Simulation summary

| Formula | Symmetry | System | Theory | Remark | Isotropic ⁹¹Zr hyperfine coupling a [MHz] |
|---|---|---|---|---|---|
| monoclinic ZrO2 | P21/c | Mg on Zr's site next to N on O's site, charge +2, spin 1/2, on the O site with 3 Zr at a mean 2.09 Å, about C1 symmetry, nucleus: Zr with 7 O at 2.09 to 2.28 Å, 3.31 Å from the atom with the most spin | hybrid DFT (HSE06) | the isotropic part is numerically unsure by about 3 MHz; the isotropic part lacks core polarization | -17.1 |